rev-vdW-DF2 gives WOF₂* → WOF* + F* on W(110) (remark: this method puts whole depositions too far uphill) a reaction energy (each species adsorbed separately) of -0.29 eV.

rev-vdW-DF2//r²SCAN+rVV10 gives the reaction Hf(NMe2)4 → C8H23HfN4* + H* (by C-H scission; Hf(NMe2)4 = tetrakis(dimethylamido)hafnium) at a full inhibitor layer of isopropanol (bound by iPrOH → C3H7O* + ½ H2; 3.8 per nm²) on clean (0001) surface of ruthenium (1.57 nm² periodic slab model) (remark: not checked against measurements; the inhibitors move aside, over an unknown barrier) a reaction energy (from the separated reactants to the adsorbed products) of 0.15 eV.

optB88-vdW//rev-vdW-DF2 predicts that CH₃O* → CH₃* + O* on Rh(211) (remark: not checked against measurements) has a reaction energy (each species adsorbed separately) of -0.21 eV.

r²SCAN+rVV10//rev-vdW-DF2 gives the surface reaction C₂H₅(ads) + O(ads) → C₂H₄(ads) + OH(ads) on Mo(321) (remark: not checked against measurements) a reaction energy (each species adsorbed separately) of 0.36 eV.

optB88-vdW//r²SCAN+rVV10 gives the reaction O-H* + HfCpCl3 → O-HfCl3* + CpH (HfCpCl3 = trichloro(cyclopentadienyl)hafnium) on methylated amorphous SiO₂ with 2.8 × 10¹⁴ Si-CH₃/cm² and 1.4 × 10¹⁴ OH/cm² (SiOCH model) (1.45 nm² periodic slab model) (remark: not checked against measurements; one patch of a glass that a learned potential made; the slab may have a lower form) a reaction energy (from the separated reactants to the adsorbed products) of -1.08 eV, a reaction energy (from the separated reactants to the separated products) of -0.33 eV, a reaction energy (from the separated reactants to the separated products, with the surface annealed) of -0.46 eV and a desorption energy of the gaseous product of 0.75 eV.

RPBE//r²SCAN+rVV10 gives the etch step (*Si)SiCl3 → *SiCl + SiCl2(g) (SiCl2 leaving; once the site has reacted with 2 HCl) on H-terminated Si(111) with one H per top-layer Si atom (in-plane supercell area: 1.15 nm2) (remark: r2SCAN+rVV10 missed its lab check on desorption) a reaction energy (to the separated products) of 0.76 eV and a desorption energy of the gaseous product of -0.18 eV.